Calculated properties

Si3H8* → SiH3SiH2* + SiH3* on C54-TiSi2(111) (Si-terminated) with 1.7 C6H6/nm² preadsorbed, A = 1.82 nm²
functional: RPBE//rev-vdW-DF2
remark: not checked against measurements; a pose with a barely broken bond is lower; an adsorbed state may be short-lived; it may split as it lands
reaction energy (each species adsorbed separately): -0.34 eV

In2O3 (amorphous), O atom (bonded to 4 In; 3.61 Å from the defect) at interstitial H (charge +1; as a hydroxyl; nearest metals In at 2.4 Å, In at 2.4 Å, In at 2.5 Å, In at 2.7 Å and In at 3.5 Å)
functional: HSE06 on r²SCAN geometries
remark: such values missed their lab check; a learned potential made the glass; the structure isn't a minimum in HSE06
quadrupole coupling C_Q of ¹⁷O: -1.49 MHz

amorphous phase of In-Ga-Zn-O with 10:1:1 cation stoichiometry, H atom (neighbours In at 1.85 Å (which has 4 O), Zn at 1.87 Å (4 O), In at 2.34 Å (3 O); nearest O at 2.42 and 2.47 Å) at an O vacancy with one H 3.6 Å away (charge -1; as H on metal; the missing O was bonded to 3 In and 1 Zn; the metals nearest to the vacant site are In at 1.7 Å, In at 2.0 Å, In at 2.3 Å, In at 3.5 Å and In at 3.9 Å)
functional: LAK on r²SCAN geometries
remark: such values missed their lab check, which had only other elements; a learned potential made the glass; it may ionize in a larger cell; metals trap two of the electrons, and in HSE06 such forms are almost never as stable as charge +1
quadrupole coupling C_Q of ²H: -0.038 MHz
field-gradient asymmetry η: 0.88

hexagonal La2O3 [P-3m1], N on O's site next to N on O's site, charge +2, spin 1, on the O site with 6 La at a mean 2.73 Å and the O site with 4 La at a mean 2.39 Å, about Cs symmetry
functional: PBEsol on HSE06 geometries
remark: such values missed their lab check; not corrected for spin contamination; values under 150 MHz may be the supercell's
zero-field splitting D (spin-spin part only): 15229 MHz
size of the zero-field splitting E (spin-spin part only): 51 MHz

amorphous phase of In-Ga-Zn-O with 5:1:6 cation stoichiometry, O atom (bonded to 3 In; 2.87 Å from the defect) at an O vacancy (charge +2; the missing O was bonded to 3 In and 1 Ga; nearest metals In at 2.4 Å, In at 2.5 Å, Ga at 2.6 Å, In at 2.8 Å and Zn at 3.4 Å)
functional: LAK on r²SCAN geometries
remark: such values missed their lab check; a learned potential made the glass
quadrupole coupling C_Q of ¹⁷O: -4.73 MHz

CsCl-type RuSi(110), Ru/Si termination, with F in a subsurface interstitial site, most stable subsurface site within 2.15 Å of the surface, 1.4 F per nm²
functional: r²SCAN+rVV10 on rescaled rev-vdW-DF2 geometries
remark: the same calculation in rev-vdW-DF2 missed its lab check on pure metals; a host atom moved far off its site; metastable, as a structure with a displaced host atom lies lower
absorption energy (F taken from gaseous HF minus ½ H2, negative if exothermic): 4.48 eV
energy relative to F on the surface: 5.47 eV

clean GaAs (110), reaction Ga(CH3)3(g) → Ga(CH3)2* + CH3* (dissociative adsorption; Ga(CH3)2 goes to the Sb atom and CH3 to the Ga atom) at two bonded surface atoms (bare Ga and bare Sb), surface supercell of 1.35 nm²
functional: r²SCAN+rVV10
Bader charge of the reacting Sb atom at the transition state: -0.54 e
Bader charge of the reacting C atom at the transition state: -0.48 e

amorphous InGaZnO4 surface model (OH coverage = 6.9 nm⁻²), band of the Ga-O stretch of O bonded to Ga and Hf (mixed with the Hf-O stretch of O bonded to Ga and Hf; one mode per cell) at the reacting site after the step O-H* + HfCl4 → O-HfCl3* + HCl, simulation cell of 1.2 nm²
functional: rev-vdW-DF2
remark: such values missed their lab check in r2SCAN+rVV10; one small patch, and a learned potential made the glass; the product may have lower forms
harmonic wavenumber: 459 cm-1

CH3CH2I on F-precovered Ru(0001) (11.8 F/nm²), A = 1.02 nm²
functional: r²SCAN+rVV10//rev-vdW-DF2
remark: the same calculation in rev-vdW-DF2 missed its lab check on clean surfaces
adsorption energy (negative if bound): -1.43 eV
change in adsorption energy from the clean surface (positive if weaker): 0.21 eV

amorphous HfO2 surface model (OH coverage = 6.7 nm⁻²), band of the bend of OH bonded to two Hf (the 2nd highest in wavenumber of 7 such; one mode per cell) at the reacting site after the step O-HfCl3* + H2O → O-HfCl2(OH)* + HCl (earlier: HfCl4 binds at O-H and loses Cl as HCl), simulation cell of 1.2 nm²
functional: DFT (PBEsol)
remark: not checked against measurements; one small patch, and a learned potential made the glass; the product may have lower forms; rough, from few k-points
infrared intensity (per cell, summed over both in-plane directions): 130 km/mol

regular gallium–oxygen bond near the interface of amorphous SiO2 on β-Ga2O3(-201), 0.0 Å into the β-Ga2O3 from interface 1, total charge 0, reaction: Ga-O + HF → Ga-F + H-O
functional: HSE06 hybrid DFT
remark: one path at one site in one model; a route with other bond changes is lower; may include a change elsewhere in the stack; not checked against measurements
forward barrier: 1.25 eV
reverse barrier: 1.08 eV

regular Si–Si bond with an extra N near the interface of SiO2 on Si0.5Ge0.5(001) strained to the silicon lattice, z = 1.6 Å into Si0.5Ge0.5, with z = 0 at interface 1
functional: HISS
remark: one site in one model; shallow levels aren't counted; the defect moves or rebonds away from this site; its rebonding leaves an atom further out short of a bond
stable charge with the Fermi level at the VBM of Si0.5Ge0.5: 1 e
stable charge with the Fermi level at the CBM of Si0.5Ge0.5: -1 e

ordered Mg0.5Zn0.5O [Pmc21, orthorhombic], interstitial copper atom (Cu_i), ordered alloy
functional: HSE06 + a hydrogenic model with r²SCAN's band mass
remark: a lower state may be missing; less sure for a partly filled d or f shell; the host's gap may be too narrow; this method missed its lab check
transition level above valence band (+1/0): 3.78 eV
transition level below conduction band (+1/0): 0.08 eV

substitutional Mg on the Sc site at the Σ5 (310)[001] symmetric tilt grain boundary in L1₂-ordered Al3Sc, A = 1.06 nm² per solute
functional: r2SCAN meta-GGA
remark: not checked against measurements
Rice-Wang change in the work of separation per solute atom (negative if embrittling) (solute at its most stable site on either fracture surface): -0.44 eV
change in the work of separation per area (solute at its most stable site on either fracture surface): -0.07 J/m²
free-surface segregation energy from a substitutional site in bulk Al3Sc (negative if bound) (solute at its most stable site on either fracture surface): -1.43 eV

wurtzite AlN [P63mc], Zr on Al's site next to interstitial H, charge +1, spin 1/2, about Cs symmetry, nucleus: Al with 4 N at 1.88 to 1.90 Å, 3.92 Å from the atom with the most spin, mean of 2 alike
functional: HSE06 hybrid DFT
remark: this charge is never the stable one; the sign means little, as η is near 1
quadrupole coupling eQVzz/h of ²⁷Al: 1.97 MHz
field-gradient asymmetry η: 0.90

wurtzite GaN [P63mc, hexagonal], silicon–manganese complex (Si_Ga–Mn_Ga), charge 0, spin 5/2, about Cs symmetry, nucleus: Ga with 4 N at 1.91 to 1.96 Å, 3.2 Å from the atom with the most spin, mean of 2 alike
functional: r²SCAN on HSE06 geometries
remark: the isotropic part lacks core polarization; in a test radical the isotropic part was over 25% off the all-electron value
isotropic ⁶⁹Ga hyperfine coupling a: 9.70 MHz
axial ⁶⁹Ga hyperfine coupling b (A∥ = a + 2b): 0.57 MHz

HfO2/SiO2 gate stack on Si0.5Ge0.5(001) biaxially strained to Si, model's 2 O atoms bonded to three Hf and one Si in the amorphous HfO2 in a stack
functional: PBEsol on HSE06 geometries
remark: atoms' shifts narrowly missed their lab check; one small model of the interface; the alloy is an ordered stand-in; includes this model's interface dipole
mean initial-state O 1s binding-energy shift (relative to the mean line inside the amorphous SiO2 on the channel's upper face): 0.59 eV
lowest initial-state O 1s binding-energy shift (relative to the mean line inside the amorphous SiO2 on the channel's upper face): 0.58 eV
highest initial-state O 1s binding-energy shift (relative to the mean line inside the amorphous SiO2 on the channel's upper face): 0.60 eV

diamond-cubic Ge, palladium substitutional (Pd_Ge), total magnetization (μB): 0 for q = 0, 1 for q = -1
functional: r2SCAN meta-GGA
remark: the spin is unsure; the carrier changes its orbital on the way; other motions may carry the capture; such barriers missed their lab check, and real ones can be far lower
Marcus capture barrier (electron capture at charge 0): 0.02 eV

CaTiO3 (perovskite, 8 f.u.) with Er-for-Ti substitution (×2) and O vacancy (×1), lowest-energy configuration found, zero stress, space group P1, pseudocubic axes with a ≤ b ≤ c
functional: DFT-LDA
remark: not checked against measurements; the cell is polar, so this may be a frozen ferroelectric's response; includes local shifts around the defects
ionic polarization from formal charges: 19.2 μC/cm²

gaseous GaMe2(iPr-amd), name: (N,N'-diisopropylacetamidinato)dimethylgallium
functional: G0W0@ωB97X-D3(BJ)//ωB97X-D3(BJ)
remark: not checked against measurements
binding energy of occupied level 8 (counted from the highest, with levels of like energy grouped): 12.7 eV
binding energy of occupied level 9 (counted from the highest, with levels of like energy grouped): 13.0 eV
binding energy of occupied level 10 (counted from the highest, with levels of like energy grouped): 13.2 eV
binding energy of occupied level 11 (counted from the highest, with levels of like energy grouped): 13.2 eV
binding energy of occupied level 12 (counted from the highest, with levels of like energy grouped): 13.7 eV
binding energy of occupied level 13 (counted from the highest, with levels of like energy grouped): 14.3 eV

Cl-terminated Si0.5Ge0.5(100)-(2×1) (one Cl per dimer atom), O atom (in OH; bonded to H, and to 2 Si of the surface) of reacted H2O2 (split into 2 × OH (on Si)), θ = 0.82 nm⁻²
functional: r²SCAN on r²SCAN+rVV10 geometries
remark: one random arrangement of the alloy; other products may be lower
Bader charge of O (ground state): -1.54 e
Bader charge of O (with the core hole, counting its charge): -0.96 e
adsorbate's gain of Bader electrons with the core hole (which overstates the charge transfer): 0.27

β-Si3N4(0001) functionalized with 6.0 NH2 and 6.0 NH per square nanometer, reaction N-H* + InCp → N-In* + CpH (first ligand exchange), simulation cell of area 1.50 nm²
functional: transition-state theory on r²SCAN+rVV10
remark: this method missed its lab check on barriers; the products lie above the transition state
log10 of the rate of crossing the barrier in s⁻¹ (from the gas at 1 Torr, per free site, 100 °C): -7.8
log10 of the rate of crossing the barrier in s⁻¹ (from the gas at 1 Torr, per free site, 200 °C): -6.0
log10 of the rate of crossing the barrier in s⁻¹ (from the gas at 1 Torr, per free site, 300 °C): -4.7
log10 of the rate of crossing the barrier in s⁻¹ (from the gas at 1 Torr, per free site, 400 °C): -3.8
log10 of the rate constant of crossing the barrier in s⁻¹ (from the adsorbed state, 100 °C): -2.0
log10 of the rate constant of crossing the barrier in s⁻¹ (from the adsorbed state, 200 °C): 0.9

2H-MoSe2, tellurium dopant on a selenium site (Te_Se)
functional: DD-RSH-CAM
only stable charge: 0.00 e

P diffusion along the Σ9 (221)[1-10] symmetric tilt grain boundary in fcc Ir
functional: DFT (PBEsol)
remark: the same calculation in r2SCAN missed its lab check
activation energy including any defect formation (along [1-10]): 0.86 eV
activation energy including any defect formation (along [11-4]): 3.20 eV
activation energy in the easiest direction minus the bulk's: -1.73 eV
activation energy in the easiest direction minus the bulk's, plus the segregation energy: -3.74 eV

amorphous indium gallium oxide with an atomic In:Ga ratio of 2:1, O atom (of a hydroxyl; neighbours In at 2.15 Å (which has 6 O), In at 2.16 Å (6 O); H at 0.969 Å; 0.97 Å from the defect) at interstitial H (charge +1; as a hydroxyl; nearest metals In at 2.5 Å, In at 2.6 Å, In at 2.8 Å, Ga at 2.9 Å and In at 3.0 Å), 1 eV line broadening, absolute energy scale set by the measured peak of ZnO
functional: r²SCAN with half a core hole
remark: not checked against measurements; a learned potential made the glass; includes a lasting rearrangement of the glass
peak cross-section of the O K-edge absorption (1st of 3 peaks): 1.07 Mb
peak cross-section of the O K-edge absorption (2nd of 3 peaks): 0.89 Mb
peak cross-section of the O K-edge absorption (3rd of 3 peaks): 0.50 Mb

reaction Mo(C6H6)2* → Mo(cyclo[CCHCHCHCHCH])(C6H6)* + H* on Mo(110) precovered with 9.1 CO per nm², A = 1.75 nm²
functional: rev-vdW-DF2
remark: the barrier may be too low, as DFT didn't follow the whole path; DFT didn't follow the whole path
C-H distance in the transition state (breaking bond): 2.32 Å
magnitude of the transition state's imaginary frequency (rigid slab): 395 cm-1
net Bader charge on the adsorbate in the transition state: 0.18 e
zero-point correction to the forward barrier: -0.16 eV

interstitial hydrogen close to the interface of o-HfO2(100) with amorphous Al2O3, 1.5 Å into the orthorhombic HfO2 from interface 1, bonded to 1 Hf + 1 O at charge +1, bonded to 2 Hf at charge -1
functional: TASK
remark: one site in one model; shallow levels aren't counted
stable charge with the Fermi level at the VBM of orthorhombic HfO2: 1 e
stable charge with the Fermi level at the CBM of orthorhombic HfO2: -1 e

Ga2O3 (amorphous), random atom, no defects introduced
functional: HSE06 ΔSCF on r²SCAN geometries
remark: not checked against measurements; a learned potential made the glass
core-level O 1s binding-energy shift (relative to its element's mean in the defect-free film, mean over the 5 sites where it's bonded to 4 Ga): -0.05 eV

hydroxylated wurtzite ZnO(0001) (5.6 bridging OH/nm²), surface Zn atom (bonded to 3 O, and to O of the adsorbate; 1.2 Å below the adsorbate-free surface's top heavy atom) beside the adsorbed product of the step O-Sn(NMe2)3* + H2O → O-Sn(NMe2)2(OH)* + HNMe2 (earlier: Sn(NMe2)4 binds at O-H and loses NMe2 as HNMe2), θ = 0.92 nm⁻²
functional: r²SCAN ΔSCF on r²SCAN+rVV10 geometries
remark: its lab check passed, but had no case like this; the slab has an unscreened polarization field; the slab's own field lowers the top's lines by roughly 0.2 eV against the substrate's; the product may have lower forms
core-level Zn 2p3/2 binding-energy shift (relative to the substrate's own line): 0.07 eV
initial-state part of the Zn 2p3/2 shift (relative to the substrate's own line): -0.18 eV

Rh_i in amorphous TiSi2O6, in the 0 charge state, mean over the most stable site of each cell
functional: r²SCAN+rVV10 on r²SCAN geometries
remark: not checked against measurements; a learned potential made the glass
solution energy (against bulk Rh): 2.56 eV
solution energy (against a free Rh atom): -3.22 eV

SiMe3(OMe) adsorbed on Si(111), with one H on each top Si atom, associative (non-dissociative) adsorption at 0.87 nm⁻²
functional: HSE06-D3//r²SCAN+rVV10
remark: not checked against measurements
adsorption energy (negative if bound): -0.42 eV

interstitial carbon close to the interface of SiO2 with the (11-20) face of 4H-SiC, depth 0.7 Å in amorphous SiO2 measured from interface 2, bonds to 1 C and 1 O in the +2 charge state and to 1 O and 2 Si in the -2 state
functional: HSE06 hybrid DFT
remark: one site in one model; this method missed its lab check
isotropic C-13 hyperfine coupling of the atom with the most spin (charge state -1): 76.9 MHz